Sc₃Cu₃Zn (Cmcm) by r²SCAN → magnetic moment per atom 0.00 μB/atom